| crystal | case | method | remark | result |
|---|---|---|---|---|
| Ti(OEt)4 adsorbed on α-cristobalite SiO2(101) with 4.9 single silanols per nm² | coverage 0.61 per nm², intact | rev-vdW-DF2//r2SCAN+rVV10 | the same calculation in r2SCAN+rVV10 missed its lab check; counts from the monomer, though the vapour can be largely dimers | adsorption energy E$_{ads}$ (negative = exothermic) -1.23 eV |
| Ru(dmbd)(CO)3 adsorbed on Ru(10-11) | dmbd: 2,3-dimethylbutadiene | optB88-vdW//rev-vdW-DF2 | the same calculation in rev-vdW-DF2 missed its lab check; some starts fell apart, so it may be short-lived | E$_{ads}$ (negative if bound) -4.16 eV; formation energy taking Ru(s), CH$_{4}$(g), H$_{2}$O(g) and H$_{2}$(g) as the reference states 6.70 eV |
| EtI adsorbed on Si(100)-(2×1), with one OH and one H on each dimer, and every OH on the same side of the row | coverage 0.85 per nm², intact | rev-vdW-DF2//r2SCAN+rVV10 | not checked against measurements | adsorption energy E$_{ads}$ (negative = exothermic) -0.43 eV |
| Ru(EtCp)2 adsorbed on Ge(100)-(2×1), with one H on each dimer atom | coverage 0.78 per nm², intact | rev-vdW-DF2//r2SCAN+rVV10 | not checked against measurements | adsorption energy E$_{ads}$ (negative = exothermic) -0.59 eV |
| CH3C(CH2)NH2 adsorbed on Si-terminated NiSi2(111) | - | optB88-vdW//rev-vdW-DF2 | the same calculation in rev-vdW-DF2 missed its lab check | E$_{ads}$ (negative if bound) -1.15 eV; ΔE$_{form}$ with CH$_{4}$, NH$_{3}$ and H$_{2}$ gases as the energy reference 2.07 eV |
| OH adsorbed on aminated monoclinic HfO2(001), with 3.8 bridging NH2 and 3.8 bridging OH per nm² | coverage 0.95 per nm², intact | rev-vdW-DF2//r2SCAN+rVV10 | not checked against measurements; the surface is metastable, as it has a lower form | adsorption energy E$_{ads}$ (negative = exothermic) -1.71 eV |
| CH$_{3}$CH$_{2}$CHCH$_{2}$ on Ir(111) | - | r2SCAN+rVV10//rev-vdW-DF2 | the same calculation in rev-vdW-DF2 missed its lab check | E$_{ads}$ (negative if bound) -1.67 eV; formation energy referenced to gas-phase CH$_{4}$ and H$_{2}$ 2.22 eV |
| SiH2(NHtBu)2 adsorbed on fluorinated monoclinic ZrO2(-111), with 18.0 F per nm² | coverage 0.75 per nm², intact | r2SCAN+rVV10 | not checked against measurements; the surface is metastable, as it has a lower form; a bond of the surface opens | adsorption energy E$_{ads}$ (negative = exothermic) -1.10 eV |
| AlMe2Cl adsorbed on Si0.5Ge0.5(100)-(2×1), with one H on each dimer atom | coverage 0.82 per nm², intact | RPA+rSE@PBEsol//r2SCAN+rVV10 | not checked against measurements; one random arrangement of the alloy; counts from the monomer, though the vapour can be largely dimers | adsorption energy E$_{ads}$ (negative = exothermic) -0.68 eV |
| SiH2Cl2 adsorbed on TiN(111), with a full layer of NH in the places of the next N | coverage 1.08 per nm², intact | rev-vdW-DF2 | not checked against measurements; an idealized termination | adsorption energy E$_{ads}$ (negative = exothermic) -0.31 eV |
| Hf(NEtMe)4 adsorbed on amorphous Si3N4 with 4.3 NH2 and 4.3 NH per nm² | coverage 0.43 per nm², intact | rev-vdW-DF2//r2SCAN+rVV10 | not checked against measurements; partly dissociated, with a bond stretched by over 18%; one small patch, and a learned potential made the glass; the surface is metastable, as it has a lower form; a bond of the surface opens | adsorption energy E$_{ads}$ (negative = exothermic) -1.14 eV |
| HNMe2 adsorbed on fluorinated rutile TiO2(110), with 5.2 terminal F and 5.2 bridging F per nm² | coverage 0.87 per nm², intact | rev-vdW-DF2//r2SCAN+rVV10 | not checked against measurements; depends on the slab's thickness; the surface is metastable, as it has a lower form | adsorption energy E$_{ads}$ (negative = exothermic) -0.76 eV |
| clean alpha-phase Al$_{2}$O$_{3}$(0001) substrate after Cr(CO)$_{6}$ adsorption | coverage 0.73 per nm², intact | r2SCAN+rVV10 | not checked against measurements | adsorption energy E$_{ads}$ (negative = exothermic) -1.30 eV |
| adsorbed cyclo[CH(SiCl$_{3}$)CHCHCHCH] on the Si-terminated tetragonal MoSi$_{2}$(112) surface | - | RPBE//rev-vdW-DF2 | the same calculation in rev-vdW-DF2 missed its lab check | E$_{ads}$ (negative if bound) -0.59 eV; E$_{f}$ (vs. HCl(g), SiH$_{4}$(g), CH$_{4}$(g), H$_{2}$(g)) 3.92 eV |
| F atom adsorbed on Mo(110) at a C precoverage of 7.1 nm⁻² | 1.12 nm² cell | optB88-vdW//rev-vdW-DF2 | the same calculation in rev-vdW-DF2 missed its lab check on clean surfaces; the surface itself rearranges; the layer has a lower arrangement that the search missed; the search may have missed a lower arrangement of the layer; may include a further rebuilding of the surface | E$_{ads}$ (negative if bound) -5.60 eV; change in adsorption energy relative to the clean surface (positive = weaker binding) -0.42 eV |
| AlMe2Cl adsorbed on Cu(100), with half a layer of Cl in fourfold hollows (c(2×2)) | coverage 0.99 per nm², intact | r2SCAN+rVV10 | not checked against measurements; counts from the monomer, though the vapour can be largely dimers | adsorption energy E$_{ads}$ (negative = exothermic) -0.57 eV |